compound	symmetry	system	theory	remark	result
ordered Hf0.5Zr0.5O2	Cmmm, #65	yttrium replacing hafnium	DD-RSH-CAM	a lower state may be missing; the carriers may be the host's own; a charge may not be stable; this method missed its lab check	ε(+1/0) − Ev 0.82 eV; Ec − ε(+1/0) 5.63 eV
reaction Mo(Cp)* + O* → Mo(cyclo[CCHCHCHCH])* + OH* on Mo(110)	-	-	harmonic transition-state theory on optB88-vdW//rev-vdW-DF2	the same calculation in rev-vdW-DF2 missed its lab check on barriers; the barrier may be far too high, as the path may not begin at the reactant's lowest pose	lg(kf/s⁻¹) at 200 °C, site-normalised, unit coverages -2.5; lg(kf/s⁻¹) at 300 °C, site-normalised, unit coverages 0.2; lg(kf/s⁻¹) at 400 °C, site-normalised, unit coverages 2.1; log₁₀(k_−1/s⁻¹), reverse step, per site with θ = 1 for each reacting adsorbate, T = 300 °C 7.3